DFT results

With MACE-MPA-0 (machine-learned potential), we obtain for Au2Hg6SO3 (Pmm2) (remark: doubtful: it includes the strain energy of another functional's geometry) an energy of mixing ΔE_mix (reference states: AuHg3O2 and AuHg3S2, both in space group Pmma) of 2.979 meV/atom.